Computed values

bare tetragonal SrTiO3(001), TiO2-ended, ordered monolayer of the phosphonic acid C8H19O3P (R-PO(OH)2 → RPO3H* + H*, R = octyl, H* on a surface anion), 3.3 molecules per nm², 1 per cell by rev-vdW-DF2 (remark: this kind of calculation missed its lab check; such tilts were far too large) -> tail-group tilt (from surface normal) 56 deg
(-111) face of bare monoclinic ZrO2, ordered monolayer of the phosphonic acid C11H23O3P (R-PO(OH)2 → RPO3H* + H*, R = undec-10-enyl, H* on a surface anion), 2.25 molecules/nm², 1 per cell by rev-vdW-DF2 (remark: this kind of calculation missed its lab check; such tilts were far too large; protons moved, so the layer isn't quite the equation's product) -> tail-group tilt (from surface normal) 69 deg
bare Al(111) surface, ordered monolayer of the phosphonic acid C10H6F17O3P (R-PO(OH)2 → RPO3H* + ½ H2, R = 1H,1H,2H,2H-perfluorodecyl), 2.42 molecules/nm², 1 per cell by rev-vdW-DF2 (remark: this kind of calculation missed its lab check; such tilts were far too large) -> tail-group tilt (from surface normal) 56 deg
bare Ni(111) surface, ordered monolayer of the thiol C18H38S (R-SH → RS* + ½ H2, R = octadecyl), 4.81 molecules/nm², 1 per cell by rev-vdW-DF2 (remark: this kind of calculation missed its lab check; such tilts were far too large) -> tail-group tilt (from surface normal) 36 deg